DFT results

Q: What does rev-vdW-DF2 give for Si-terminated PtSi(011) with one Pt atom 4.0 Å below the surface replaced by Ru (axes chosen so that b < a < c)?
A: The height of Ru above the clean surface's top atoms is -3.94 Å, the displacement of Ru from the lattice site is 0.03 Å, the distance from Ru to the nearest Si is 2.36 Å, the distance from Ru to the nearest Pt is 2.88 Å, the Bader charge of Ru is -0.70 e and the largest displacement of a host atom is 0.12 Å.

Q: What does rev-vdW-DF2 give for ruthenium incorporated at one Si lattice site 1.5 Å beneath the CoSi₂(111) surface (Si-terminated)?
A: The height of Ru above the clean surface's top atoms is -1.38 Å, the displacement of Ru from the lattice site is 0.08 Å, the distance from Ru to the nearest Co is 2.32 Å, the distance from Ru to the nearest Si is 2.58 Å, the Bader charge of Ru is -0.18 e and the largest displacement of a host atom is 0.05 Å.

Q: What does rev-vdW-DF2 give for a substitutional Ru impurity at a lattice site 2.2 Å beneath the (111) surface of Rh?
A: The height of Ru above the clean surface's top atoms is -2.14 Å, the displacement of Ru from the lattice site is 0.01 Å, the distance from Ru to the nearest Rh is 2.63 Å, the Bader charge of Ru is 0.27 e and the largest displacement of a host atom is 0.02 Å.

Task: estimate the rev-vdW-DF2 result for substitutional Ru at a top-layer Si site of Co/Si-terminated CoSi(100).
Answer: height of Ru above the clean surface's top atoms 0.13 Å, displacement of Ru from the lattice site 0.22 Å, distance from Ru to the nearest Co 2.38 Å, distance from Ru to the nearest Si 2.59 Å, Bader charge of Ru -0.15 e and largest displacement of a host atom 0.08 Å

Task: estimate the rev-vdW-DF2 result for Ru in place of one Ti atom 1.1 Å below the Si/Ti-terminated Ti5Si3(0001) surface.
Answer: height of Ru above the clean surface's top atoms -1.28 Å, displacement of Ru from the lattice site 0.15 Å, distance from Ru to the nearest Si 2.45 Å, distance from Ru to the nearest Ti 2.53 Å, Bader charge of Ru -0.89 e and largest displacement of a host atom 0.22 Å

Task: estimate the rev-vdW-DF2 result for Ru_Si in ZrSi₂(021) (Si-terminated, top-plane site) (axes c < a < b).
Answer: height of Ru above the clean surface's top atoms 0.02 Å, displacement of Ru from the lattice site 0.03 Å, distance from Ru to the nearest Si 2.34 Å, distance from Ru to the nearest Zr 2.73 Å, Bader charge of Ru -1.04 e and largest displacement of a host atom 0.07 Å

Task: estimate the rev-vdW-DF2 result for Ru in place of one Ni atom 0.7 Å below the Ni-terminated δ-Ni2Si(100) surface (axes b < a < c).
Answer: height of Ru above the clean surface's top atoms -0.51 Å, displacement of Ru from the lattice site 0.16 Å, distance from Ru to the nearest Si 2.32 Å, distance from Ru to the nearest Ni 2.62 Å, Bader charge of Ru -0.79 e and largest displacement of a host atom 0.12 Å

Q: What does rev-vdW-DF2 give for ruthenium incorporated at one Si lattice site 4.2 Å beneath the TaSi₂(101̄2) surface (Si-terminated)?
A: The height of Ru above the clean surface's top atoms is -3.93 Å, the displacement of Ru from the lattice site is 0.22 Å, the distance from Ru to the nearest Si is 2.47 Å, the distance from Ru to the nearest Ta is 2.59 Å, the Bader charge of Ru is -0.78 e and the largest displacement of a host atom is 0.23 Å.

Q: What does rev-vdW-DF2 give for Ru in place of one Si atom in the top plane of the Ru/Si-terminated CsCl-type RuSi(110) surface?
A: The height of Ru above the clean surface's top atoms is 0.07 Å, the displacement of Ru from the lattice site is 0.07 Å, the distance from Ru to the nearest Si is 2.63 Å, the distance from Ru to the nearest Ru is 2.65 Å, the Bader charge of Ru is -0.06 e and the largest displacement of a host atom is 0.31 Å.

Q: What does rev-vdW-DF2 give for Ru in place of one N atom 0.8 Å below the N-terminated ε-TaN(10-11) surface (Ru relaxes off the site)?
A: The height of Ru above the clean surface's top atoms is 0.21 Å, the displacement of Ru from the lattice site is 1.11 Å, the distance from Ru to the nearest N is 2.28 Å, the distance from Ru to the nearest Ta is 2.49 Å, the Bader charge of Ru is -0.84 e and the largest displacement of a host atom is 0.15 Å.

Task: estimate the rev-vdW-DF2 result for the NiSi(111) slab with one Ru atom substituted at the Ni site 0.3 Å below its Ni/Si-terminated surface (axes chosen so that b < a < c).
Answer: height of Ru above the clean surface's top atoms -0.16 Å, displacement of Ru from the lattice site 0.13 Å, distance from Ru to the nearest Si 2.30 Å, distance from Ru to the nearest Ni 2.70 Å, Bader charge of Ru -0.93 e and largest displacement of a host atom 0.15 Å

Q: What does rev-vdW-DF2 give for Ru in place of one Si atom 2.5 Å below the Si-terminated tetragonal MoSi2(112) surface?
A: The height of Ru above the clean surface's top atoms is -2.19 Å, the displacement of Ru from the lattice site is 0.31 Å, the distance from Ru to the nearest Si is 2.48 Å, the distance from Ru to the nearest Mo is 2.49 Å, the Bader charge of Ru is -0.53 e and the largest displacement of a host atom is 0.36 Å.

Q: What does rev-vdW-DF2 give for Si-terminated NbSi₂(101̄2) with one Nb atom 4.1 Å below the surface replaced by Ru?
A: The height of Ru above the clean surface's top atoms is -4.18 Å, the displacement of Ru from the lattice site is 0.06 Å, the distance from Ru to the nearest Si is 2.57 Å, the Bader charge of Ru is -0.58 e and the largest displacement of a host atom is 0.09 Å.